DFT results

Q: What does r2SCAN give for orthorhombic HgCr2Se4 [Imma, no. 74]?
A: The theoretical density is 6.49 g/cm^3, the decomposition energy (negative if stable) is 65 meV per atom, the cohesive energy Ec is 3.14 eV atom⁻¹ and the DOS at the Fermi level is 0.17 per eV per atom.

Q: What does r2SCAN give for tetragonal ZrNi9Si4 [I4/mcm, no. 140]?
A: The theoretical density is 7.41 g/cm^3, the cohesive energy Ec is 5.24 eV atom⁻¹ and the DOS at the Fermi level is 0.655 per eV per atom.

Q: What does PBE give for Re2MnB2 [P4/mbm]?
A: The theoretical density is 14.54 g/cm^3, the decomposition energy (negative if stable) is 105 meV per atom, the cohesive energy Ec is 6.66 eV atom⁻¹ and the DOS at the Fermi level is 0.48 per eV per atom.

Task: estimate the r2SCAN result for RbGeH3 [R3m].
Answer: theoretical density 2.93 g/cm^3, decomposition energy (negative if stable) 36 meV per atom and cohesive energy Ec 2.48 eV atom⁻¹

Task: estimate the r2SCAN result for KIF6 [R3].
Answer: theoretical density 3.51 g/cm^3, decomposition energy (negative if stable) 14 meV per atom and cohesive energy Ec 2.95 eV atom⁻¹

Q: What does r2SCAN+rVV10 give for tetragonal RbFeSe2 [I-4m2, no. 119]?
A: The theoretical density is 4.65 g/cm^3, the decomposition energy (negative if stable) is 86 meV per atom and the cohesive energy Ec is 3.64 eV atom⁻¹.

Q: What does r2SCAN give for cubic Au2TiAl [Fm-3m, no. 225]?
A: The theoretical density is 11.81 g/cm^3, the cohesive energy Ec is 4.24 eV atom⁻¹ and the DOS at the Fermi level is 0.45 per eV per atom.

Task: estimate the r2SCAN result for orthorhombic Ni5SnSi3P [Cmc21, no. 36].
Answer: theoretical density 6.75 g/cm^3, decomposition energy (negative if stable) 20 meV per atom, cohesive energy Ec 4.82 eV atom⁻¹ and DOS at the Fermi level 0.27 per eV per atom

Q: What does r2SCAN+rVV10 give for tetragonal BaAgF4 [I4/mcm, no. 140]?
A: The theoretical density is 5.13 g/cm^3, the decomposition energy (negative if stable) is 1 meV per atom and the cohesive energy Ec is 4.27 eV atom⁻¹.

Task: estimate the r2SCAN result for orthorhombic Li2Ti3Al5 [Pmma, no. 51].
Answer: theoretical density 2.99 g/cm^3, cohesive energy Ec 3.85 eV atom⁻¹ and DOS at the Fermi level 0.454 per eV per atom

Task: estimate the PBE result for NaAlS2 [Pna21].
Answer: theoretical density 2.01 g/cm^3, decomposition energy (negative if stable) -73 meV per atom and cohesive energy Ec 3.88 eV atom⁻¹

Q: What does r2SCAN give for orthorhombic HoNiAl2 [Cmcm, no. 63]?
A: The theoretical density is 6.63 g/cm^3, the decomposition energy (negative if stable) is -33 meV per atom and the DOS at the Fermi level is 0.39 per eV per atom.

Q: What does r2SCAN+rVV10 give for tetragonal Cs2Ag2Cl5 [P4/mmm, no. 123]?
A: The theoretical density is 4.11 g/cm^3, the decomposition energy (negative if stable) is 7 meV per atom, the cohesive energy Ec is 3.06 eV atom⁻¹ and the DOS at the Fermi level is 0.23 per eV per atom.

Task: estimate the PBE result for Be4SiN4 [Pm].
Answer: theoretical density 2.91 g/cm^3, decomposition energy (negative if stable) 47 meV per atom and cohesive energy Ec 5.58 eV atom⁻¹

Q: What does r2SCAN+U give for trigonal Cs3Mo2Br9 [P-3m1, no. 164]?
A: The theoretical density is 4.48 g/cm^3 and the decomposition energy (negative if stable) is 43 meV per atom.

Task: estimate the PBE result for orthorhombic LaAu2 [Imma, no. 74].
Answer: theoretical density 12.05 g/cm^3, cohesive energy Ec 4.26 eV atom⁻¹ and DOS at the Fermi level 0.80 per eV per atom

Task: estimate the r2SCAN result for cubic Pt2CuGa [Fm-3m, no. 225].
Answer: theoretical density 15.59 g/cm^3, decomposition energy (negative if stable) 53 meV per atom, cohesive energy Ec 4.99 eV atom⁻¹ and DOS at the Fermi level 0.45 per eV per atom

Q: What does r2SCAN+rVV10 give for rhombohedral Ca5H [R-3m, no. 166]?
A: The theoretical density is 1.66 g/cm^3, the cohesive energy Ec is 2.32 eV atom⁻¹ and the DOS at the Fermi level is 0.80 per eV per atom.

Q: What does r2SCAN give for HfO2 [I4/mmm]?
A: The theoretical density is 5.39 g/cm^3, the decomposition energy (negative if stable) is 223 meV per atom and the cohesive energy Ec is 7.59 eV atom⁻¹.
In the lab, HfO2 (monoclinic, P21/c) shows a cohesive energy of 7.6959 eV per atom (0 K). In the lab, HfO2 (phase not stated) shows a density of 10.108 g/cm³ (X-ray diffraction).

Q: What does r2SCAN give for orthorhombic NdSmO3 [Ibca, no. 73]?
A: The theoretical density is 6.77 g/cm^3 and the decomposition energy (negative if stable) is 2 meV per atom.

Task: estimate the r2SCAN+rVV10 result for BiAu3I6 [C2/m].
Answer: theoretical density 7.07 g/cm^3 and cohesive energy Ec 2.38 eV atom⁻¹

Q: What does PBE give for rhombohedral Ba2AsTe [R-3m, no. 166]?
A: The theoretical density is 4.82 g/cm^3, the decomposition energy (negative if stable) is 209 meV per atom and the cohesive energy Ec is 3.53 eV atom⁻¹.

Q: What does r2SCAN give for hexagonal Sr8NiSn [P-6m2, no. 187]?
A: The theoretical density is 3.00 g/cm^3, the cohesive energy Ec is 2.33 eV atom⁻¹ and the DOS at the Fermi level is 0.86 per eV per atom.

Task: estimate the r2SCAN+rVV10 result for monoclinic Na3LaBr6 [C2, no. 5].
Answer: theoretical density 3.63 g/cm^3, decomposition energy (negative if stable) 57 meV per atom and cohesive energy Ec 3.59 eV atom⁻¹